Simulation summary

[r²SCAN] VWTc2 (space group Fm-3m): maximum local magnetic moment = 0.34 Bohr magnetons, Js = 0.06 T, modulus of the electron spin polarization P(EF) = 27 %
[r²SCAN] AlB2-type NbB2: incompressibility = 296 GPa
[a calculation of effective masses (r2SCAN on HSE06's structure, without spin-orbit coupling)] Li2GeSiO2N2 (space group Pmn2_1): electron DOS mass = 0.44 m0, hole DOS mass = 3.74 m0, ⟨mh*⟩ = 1.34 m0, minimum interband spacing to the next-higher band over near-edge electron states = 1.41 eV, m*e along the lightest axis = 0.35 m0, electron effective mass in the heaviest direction = 0.53 m0
[r2SCAN+rVV10] Pd2PtP4S2 (space group P2_1/c): D_calc = 6.21 g cm⁻³, formation energy with respect to competing phases = 51 meV/atom, crystal binding energy relative to isolated atoms = 4.48 eV/atom